r2SCAN meta-GGA run on rhombohedral Ta2Hf2C3(10-17) surface [R-3m] finished: non-dissociative H2O adsorption energy with the r2SCAN functional = -0.81 eV
r2SCAN meta-GGA run on tetragonal CuTi2Sb3(001) surface [P-4m2] finished: non-dissociative H2O adsorption energy with the r2SCAN functional = -0.27 eV
r2SCAN meta-GGA run on tetragonal Ga2MgSiAs4(102) surface [I-42m] finished: non-dissociative H2O adsorption energy with the r2SCAN functional = -1.10 eV
r2SCAN meta-GGA run on tetragonal TaZrSb(001) surface [I4/mmm] finished: non-dissociative H2O adsorption energy with the r2SCAN functional = -0.72 eV
r2SCAN meta-GGA run on mu-Ni6Nb7(0001) surface finished: non-dissociative H2O adsorption energy with the r2SCAN functional = -0.94 eV
r2SCAN meta-GGA run on tetragonal Zn12Ba(110) surface [I4/mmm] finished: non-dissociative H2O adsorption energy with the r2SCAN functional = -0.76 eV
r2SCAN meta-GGA run on orthorhombic Rh5Ti3(041) surface [Pbam] finished: non-dissociative H2O adsorption energy with the r2SCAN functional = -1.01 eV
r2SCAN meta-GGA run on tetragonal In4AsSe3(100) surface [I4/mmm] finished: non-dissociative H2O adsorption energy with the r2SCAN functional = -0.41 eV
r2SCAN meta-GGA run on tetragonal Al2CuRh3(110) surface [P4/mmm] finished: non-dissociative H2O adsorption energy with the r2SCAN functional = -0.43 eV
r2SCAN meta-GGA run on rhombohedral Ti4C3N(01-18) surface [R-3m] finished: non-dissociative H2O adsorption energy with the r2SCAN functional = -0.66 eV
r2SCAN meta-GGA run on rhombohedral SnTa8(10-11) surface [R-3] finished: non-dissociative H2O adsorption energy with the r2SCAN functional = -1.08 eV
r2SCAN meta-GGA run on tetragonal Hf2Ge(112) surface [I4/mcm] finished: non-dissociative H2O adsorption energy with the r2SCAN functional = -1.23 eV
r2SCAN meta-GGA run on GaSn2Bi [I-42d], (001) surface finished: non-dissociative H2O adsorption energy with the r2SCAN functional = -0.41 eV
r2SCAN meta-GGA run on triclinic Co3Ge2Si(001) surface [P1] finished: non-dissociative H2O adsorption energy with the r2SCAN functional = -0.65 eV
r2SCAN meta-GGA run on orthorhombic Mn3B(130) surface [Cmcm] finished: non-dissociative H2O adsorption energy with the r2SCAN functional = -0.60 eV
r2SCAN meta-GGA run on monoclinic Nb5C2(001) surface [C2/c] finished: non-dissociative H2O adsorption energy with the r2SCAN functional = -1.03 eV
r2SCAN meta-GGA run on orthorhombic Al2Ni5Fe(041) surface [Pbam] finished: non-dissociative H2O adsorption energy with the r2SCAN functional = -0.52 eV
r2SCAN meta-GGA run on rhombohedral Zr5As2Te4(0001) surface [R-3m] finished: non-dissociative H2O adsorption energy with the r2SCAN functional = -0.09 eV
r2SCAN meta-GGA run on tetragonal FeNb2B2(201) surface [P4/mbm] finished: non-dissociative H2O adsorption energy with the r2SCAN functional = -0.93 eV
r2SCAN meta-GGA run on orthorhombic Nb3B3C(010) surface [Cmcm] finished: non-dissociative H2O adsorption energy with the r2SCAN functional = -0.85 eV
r2SCAN meta-GGA run on tetragonal Sn6Co4Sm(001) surface [I-42m] finished: non-dissociative H2O adsorption energy with the r2SCAN functional = -0.78 eV
r2SCAN meta-GGA run on orthorhombic Nb2TaB4(001) surface [Immm] finished: non-dissociative H2O adsorption energy with the r2SCAN functional = -0.88 eV
r2SCAN meta-GGA run on orthorhombic Nb5Ta7(201) surface [Cmmm] finished: non-dissociative H2O adsorption energy with the r2SCAN functional = -0.78 eV
r2SCAN meta-GGA run on Cr2AlC MAX phase [P63/mmc], (0001) surface finished: non-dissociative H2O adsorption energy with the r2SCAN functional = -0.94 eV
r2SCAN meta-GGA run on cubic Pd16S7(110) surface [I-43m] finished: non-dissociative H2O adsorption energy with the r2SCAN functional = -0.90 eV
r2SCAN meta-GGA run on hexagonal Pb3Hf5B(10-10) surface [P63/mcm] finished: non-dissociative H2O adsorption energy with the r2SCAN functional = -0.96 eV
r2SCAN meta-GGA run on α-W(110) surface finished: non-dissociative H2O adsorption energy with the r2SCAN functional = -0.63 eV
r2SCAN meta-GGA run on rhombohedral ordered Ta0.5Nb0.5C(10-14) surface [R-3m] finished: non-dissociative H2O adsorption energy with the r2SCAN functional = -0.61 eV
r2SCAN meta-GGA run on Sc2ZrN3 [Immm], (103) surface finished: non-dissociative H2O adsorption energy with the r2SCAN functional = -0.65 eV
r2SCAN meta-GGA run on monoclinic MnNiAg2O4(12-1) surface [P2/c] finished: non-dissociative H2O adsorption energy with the r2SCAN functional = -0.48 eV
r2SCAN meta-GGA run on cubic ordered Hf0.5Zr0.5Ru(110) surface [Fm-3m] finished: non-dissociative H2O adsorption energy with the r2SCAN functional = -0.92 eV
r2SCAN meta-GGA run on tetragonal Ga2AsSe(110) surface [P4/mmm] finished: non-dissociative H2O adsorption energy with the r2SCAN functional = -0.30 eV